Calculated properties

## Rb2NiO2 (space group I4/mmm)
r2SCAN+U results
remark: without LO-TO splitting
maximum zone-center phonon frequency (no LO-TO splitting): 834 cm^-1

## tetragonal Tm2Ge2O7 (space group P41212, no. 92)
r²SCAN results
remark: without LO-TO splitting
maximum zone-center phonon frequency (no LO-TO splitting): 900 cm^-1

## rhombohedral Ba4ZrO6 (space group R-3c, no. 167)
r²SCAN results
remark: without LO-TO splitting
maximum zone-center phonon frequency (no LO-TO splitting): 572 cm^-1

## trigonal ordered ZnSe0.8S0.2 (space group P3m1, no. 156)
r²SCAN results
remark: without LO-TO splitting
maximum zone-center phonon frequency (no LO-TO splitting): 330 cm^-1